DFT results

Crystal & Symmetry & System & Method & Remark & Result \\
\hline
the reaction SiClCH3* → SiCH3* + Cl* on Si-terminated tetragonal MoSi2(112) & - & - & RPBE//rev-vdW-DF2 & not checked against measurements; the surface itself rearranges & ΔE$_{r}$ (each adsorbed species calculated separately) -0.40 eV \\
Al-doped ferroelectric orthorhombic ZrO$_{2}$ (Pca2_1, 12.5% of cation sites) with charge-compensating vacancies on 3.12% of the O sites and the dopants successively filling adjacent cation planes perpendicular to the a axis & - & Zr$_{28}$Al$_{4}$O$_{62}$ supercell, zero stress & GGA-PBEsol & not checked against measurements; the polar phase is strongly distorted & mean optical dielectric constant 5.24 \\
atomic C adsorbed on Rh(111) precovered with 3.0 I per nm² & - & 1.01 nm² cell & r²SCAN+rVV10//rev-vdW-DF2 & the same calculation in rev-vdW-DF2 missed its lab check on clean surfaces; the slab's lower magnetic state isn't used & formation energy (reference species: CH$_{4}$(g), H$_{2}$(g)) 1.52 eV; E$_{ads}$ − E$_{ads}$(clean surface), positive if weaker 0.12 eV \\
cubic Ir (iridium) & Fm$\bar{3}$m & freestanding [100]-oriented nanowire, 1.68 nm in diameter,, 60 atoms per period & r2SCAN meta-GGA & not checked against measurements & excess energy with respect to bulk at 0 K 0.711 eV per atom; excess energy per unit nominal surface area at 0 K 3.35 J/m^2 \\
a-InGaZnO$_{4}$ (low density, 5.24 g/cc) & - & Ga atom (neighbours O at 1.81, 1.81 and 1.88 Å; nearest metal Zn at 2.54 Å; 3.49 Å from the defect) at an O vacancy holding one H (charge 0; as H on metal; the missing O was bonded to 1 In and 2 Zn; nearest metals Zn at 1.9 Å, In at 2.4 Å, Zn at 2.9 Å, Ga at 3.1 Å and Ga at 3.4 Å) & r2SCAN meta-GGA & a learned potential made the glass; the structure isn't a minimum in HSE06; this form is never the stable one in HSE06 & l = 0 component of the spin population in the atom's PAW augmentation sphere 0.046 electrons; atomic p spin population (PAW sphere) 0.099 electrons; net spin of d character in the atom's projector augmented-wave sphere 0.019 electrons \\
atomic F adsorbed on GaN(10-10), with one F on each top Ga and one H on each top N & - & coverage 1.01 per nm² & RPBE-D3//r²SCAN+rVV10 & not checked against measurements; the program warned about an electronic state; a self-trapped state could be lower; the gap nearly closes, so it's sensitive to the cell and method & adsorption energy (negative if bound) -1.44 eV; adsorption energy relative to ½ F$_{2}$ -0.46 eV \\
wurtzite BeO & P63mc & F on O's site, in its lowest form at each charge & HSE06 hybrid DFT & not checked against measurements & relaxation volume for q = +1, E$_{F}$ at the VBM 2.1 Å^3; relaxation volume in charge state +1 with the Fermi level at the conduction band minimum 10.1 Å^3; rate of change of the formation energy with equibiaxial tensile strain in (001), charge +1, Fermi level at the top of the valence band 5 meV/%; rate of change of formation energy with axial tensile strain, stress applied along [100] only, charge +1, electron chemical potential at the valence band maximum 2 meV/% \\
amorphous In-Ga-Zn oxide (In:Ga:Zn = 3:1:1) & - & O atom (bonded to 3 In and 1 Zn; 2.80 Å from the defect) at an O vacancy holding two H (charge +2; as one H on metal and a hydroxyl; the missing O was bonded to 3 In; nearest metals In at 1.8 Å, In at 2.5 Å, In at 2.7 Å, Zn at 3.3 Å and In at 3.5 Å) & r2SCAN meta-GGA & not checked against measurements; a learned potential made the glass; without the cell's charged background, about 0.2 eV higher per unit of positive charge; with the core hole its sign may differ & initial-state oxygen 1s core-electron binding energy minus its mean value in the film without defects -0.11 eV; O 1s BE shift (initial state only, same atom, defective minus pristine) -0.04 eV \\
reaction cyclo[C(CH(CH3)2)CHCH2C(CH3)CHCH]* → cymene* + H* on Ru(10-11) & - & cymene: p-cymene & optB88-vdW//rev-vdW-DF2 & the same calculation in rev-vdW-DF2 missed its lab check; the saddle is mainly another motion than the bond's breaking & activation energy from the adsorbed reactant 0.40 eV \\
gaseous AuMe(PMe3) & - & name: methyl(trimethylphosphine)gold & ωB97M-V//ωB97X-D3(BJ) & - & energy of the relaxed cation relative to the cation at the neutral geometry -0.33 eV \\
monoclinic hafnium oxide & - & Ru$_{i}$ defect, charge +1, spin 1/2, about Ci symmetry, nucleus: O with 4 Hf at 2.13 to 2.28 Å, 3.37 Å from the atom with the most spin, mean of 2 alike & r²SCAN on HSE06 geometries & in a test radical the isotropic part was over 25% off the all-electron value & ¹⁷O hyperfine coupling (A$_{xx}$ + A$_{yy}$ + A$_{zz}$)/3 -1.52 MHz; anisotropic ¹⁷O hyperfine coupling constant b (A∥ = a + 2b) -0.71 MHz \\
CH$_{3}$CH(CH$_{3}$)NCHCHNC(CH$_{2}$)CH$_{3}$/CoAl(110) with mixed Al/Co termination & - & - & detailed balance with unit sticking on r²SCAN+rVV10//rev-vdW-DF2 & the same calculation in rev-vdW-DF2 missed its lab check on binding energies; the slab's lower magnetic state isn't used & log10 of the thermal desorption rate constant k$_{des}$ in s⁻¹ at 200 °C -26.2; log10 of the thermal desorption rate constant k$_{des}$ in s⁻¹ at 300 °C -17.9; log10 of the thermal desorption rate constant k$_{des}$ in s⁻¹ at 400 °C -12.1 \\
nonpolar orthorhombic Pbcn polymorph of HfO$_{2}$ at an Ca cation fraction of 3.12% and a compensating O-vacancy site fraction of 1.56% & - & polar-phase (001) in-plane lattice, ε$_{∥}$ = -3%, this phase in its lowest-energy epitaxial orientation, single quasirandom Hf$_{31}$CaO$_{63}$ supercell & r²SCAN+rVV10 & not checked against measurements & energy relative to the polar orthorhombic Pca2_1 film 21.7 meV per formula unit \\
amorphous oxide with a metal composition of In:Ga:Zn = 1:3:6 & - & O atom (bonded to 1 Ga and 3 Zn; 2.80 Å from the defect) at interstitial H (charge -1; as H on metal; nearest metals Ga at 1.6 Å, Zn at 2.1 Å, In at 2.7 Å, Zn at 3.2 Å and Ga at 3.3 Å) & r2SCAN meta-GGA & not checked against measurements; a learned potential made the glass; usually not the lowest form at this charge; includes a lasting rearrangement of the glass; without the cell's charged background, about 0.2 eV higher per unit of positive charge; with the core hole its sign may differ & initial-state oxygen 1s core-electron binding energy minus its mean value in the film without defects -0.07 eV; O 1s BE shift (initial state only, same atom, defective minus pristine) -0.16 eV \\
TiN(111) with a complete O monolayer at the would-be N positions and 1/3 ML of H bound to O & - & F atom (bonded to Ti of the surface; one of 2 alike) of reacted F2 (split into 2 × F (on Ti)), coverage 1.08 × 10¹⁴ cm⁻² & PBEsol ΔSCF on r²SCAN+rVV10 geometries & its lab check passed, but had no case like this; an idealized termination; other products may be lower & binding energy E$_{b}$ of the fluorine 1s level with respect to the Fermi energy after calibration to one experimental line 684.71 eV \\
otherwise H-covered Si(001)-2×1, with one Sb atom in the nearest like top site that isn't bonded to the site & - & reaction SiH2Cl2(g) → SiH2Cl* + Cl* (dissociative adsorption) at the two atoms of one dimer (bare Si and bare Si), no H on Sb, 2.36 nm² cell & transition-state theory on RPBE//r²SCAN+rVV10 & r2SCAN+rVV10 missed its lab check on barriers & common logarithm of the barrier-crossing frequency per free site, in s⁻¹, from the gas at 1 Torr and 400 °C -0.9; common logarithm of the barrier-crossing frequency per free site, in s⁻¹, from the gas at 1 Torr and 600 °C -0.4; common logarithm of the barrier-crossing frequency per free site, in s⁻¹, from the gas at 1 Torr and 800 °C 0.0; common logarithm of the barrier-crossing frequency per free site, in s⁻¹, from the gas at 1 Torr and 1000 °C 0.3 \\